Computed values

α-cristobalite SiO2(101) with 4.9 single silanols per nm², O atom (in a molecule with no bond to the surface; bonded to H and P; donating an H bond to O; one of 2 alike) of intact adsorbed BuPO3H2, coverage 0.61 per nm²
functional: PBEsol ΔSCF on r²SCAN+rVV10 geometries
remark: its lab check passed, but had no case like this
O 1s XPS binding energy referred to the vacuum level of the surface before adsorption and calibrated to a single measured peak: 538.60 eV
O 1s chemical shift referenced to the substrate's own O 1s line: 0.65 eV